DFT results

crystal & case & functional & remark & Mo solute magnetic moment [μB] \\
\hline
Mo at the Σ5 (210)[001] symmetric tilt grain boundary in fcc Cu & substituting for Cu, 1.17 solute atoms per nm² & PBEsol & the functionals differ on the solute's moment & 0.00 \\